When an ordered monolayer of the alkene C8H8 (Si-H* + R-CH=CH2 → Si-CH2CH2R*, R = phenyl) on (110) face of Si with one Si–H bond per top-layer atom (3.19 molecules per nm², 2 per cell) is calculated with r²SCAN+rVV10 on rev-vdW-DF2 geometries (remark: not checked against measurements), the reaction energy per molecule (from the uncoated surface and the gas, negative if favourable) is -1.64 eV.
When an ordered monolayer of the sulfonic acid C6H6O3S (R-SO3H → RSO3* + H*, R = phenyl, H* on a surface anion) on clean MgO(100) (4.55 molecules per nm², 2 per cell) is calculated with BEEF-vdW on rev-vdW-DF2 geometries (remark: not checked against measurements), the reaction energy per molecule (from the uncoated surface and the gas, negative if favourable) is -1.67 eV.
We ran BEEF-vdW on rev-vdW-DF2 geometries on an ordered monolayer of the thiol C4H10S (R-SH → RS* + H*, R = butyl, H* on a surface anion) on bare m-ZrO2(001) surface (3.73 molecules per nm², 1 per cell) (remark: not checked against measurements; the surface may rebuild to a lower form) and found that its reaction energy per molecule (from the uncoated surface and the gas, negative if favourable) is -0.96 eV.
When an ordered monolayer of the thiol C6H5F9S (R-SH → RS* + H*, R = 1H,1H,2H,2H-perfluorohexyl, H* on a surface anion) on bare rutile TiO2(110) (2.09 molecules per nm², 2 per cell) is calculated with BEEF-vdW on rev-vdW-DF2 geometries (remark: not checked against measurements; sensitive to the slab's thickness), the reaction energy per molecule (from the uncoated surface and the gas, negative if favourable) is -1.01 eV.
We ran rev-vdW-DF2 on an ordered monolayer of the phosphonic acid C11H26NO3P (R-PO(OH)2 → RPO3H* + H*, R = 11-aminoundecyl, H* on a surface anion) on bare rutile SnO2(110) (3.11 molecules per nm², 2 per cell) (remark: not checked against measurements; sensitive to the slab's thickness; a proton has passed between the heads, so the equation gives their average form) and found that its reaction energy per molecule (from the uncoated surface and the gas, negative if favourable) is -4.19 eV and its reaction energy per area (from the uncoated surface and the gas, negative if favourable) is -13.0 eV/nm².
We ran optB88-vdW on rev-vdW-DF2 geometries on an ordered monolayer of the amine C10H6F17N (R-NH2 → RNH2*, R = 1H,1H,2H,2H-perfluorodecyl) on bare rutile GeO2(110) (2.8 molecules per nm², 1 per cell) (remark: not checked against measurements; sensitive to the slab's thickness) and found that its reaction energy per molecule (from the uncoated surface and the gas, negative if favourable) is -3.01 eV.
When an ordered monolayer of the sulfonic acid C10H5F17O3S (R-SO3H → RSO3* + ½ H2, R = 1H,1H,2H,2H-perfluorodecyl) on adsorbate-free Ru(0001) surface (2.27 molecules per nm², 1 per cell) is calculated with BEEF-vdW on rev-vdW-DF2 geometries (remark: not checked against measurements), the reaction energy per molecule (from the uncoated surface and the gas, negative if favourable) is -1.96 eV and the work function of the uncoated surface is 5.23 eV.
When an ordered monolayer of the thiol C6H5F9S (R-SH → RS* + ½ H2, R = 1H,1H,2H,2H-perfluorohexyl) on bare Co(0001) (2.72 molecules per nm², 1 per cell) is calculated with rev-vdW-DF2 (remark: not checked against measurements), the reaction energy per molecule (from the uncoated surface and the gas, negative if favourable) is -2.07 eV, the reaction energy per area (from the uncoated surface and the gas, negative if favourable) is -5.6 eV/nm² and the work function of the uncoated surface is 5.23 eV.
We ran r²SCAN+rVV10 on rev-vdW-DF2 geometries on an ordered monolayer of the sulfonic acid C18H38O3S (R-SO3H → RSO3* + ½ H2, R = octadecyl) on adsorbate-free Al(111) surface (4.15 molecules per nm², 2 per cell) (remark: not checked against measurements; a thicker slab binds a little more weakly) and found that its reaction energy per molecule (from the uncoated surface and the gas, negative if favourable) is -3.55 eV.
When an ordered monolayer of the amine C12H27N (R-NH2 → RNH2*, R = dodecyl) on bare θ-TaN(0001), ending in Ta (3.84 molecules per nm², 2 per cell) is calculated with optB88-vdW on rev-vdW-DF2 geometries (remark: not checked against measurements; the uncoated surface has a lower, rebuilt form), the reaction energy per molecule (from the uncoated surface and the gas, negative if favourable) is -2.49 eV.
We ran rev-vdW-DF2 on an ordered monolayer of the phosphonic acid C11H25O4P (R-PO(OH)2 → RPO3H* + ½ H2, R = 11-hydroxyundecyl) on adsorbate-free Pt(111) surface (4.28 molecules per nm², 2 per cell) (remark: not checked against measurements) and found that its reaction energy per molecule (from the uncoated surface and the gas, negative if favourable) is -1.77 eV, its reaction energy per area (from the uncoated surface and the gas, negative if favourable) is -7.6 eV/nm² and its work function of the uncoated surface is 5.99 eV.
We ran optB88-vdW on rev-vdW-DF2 geometries on an ordered monolayer of the phosphonic acid C6H6F9O3P (R-PO(OH)2 → RPO3H* + ½ H2, R = 1H,1H,2H,2H-perfluorohexyl) on adsorbate-free Rh(111) surface (2.3 molecules per nm², 1 per cell) (remark: not checked against measurements) and found that its reaction energy per molecule (from the uncoated surface and the gas, negative if favourable) is -1.85 eV.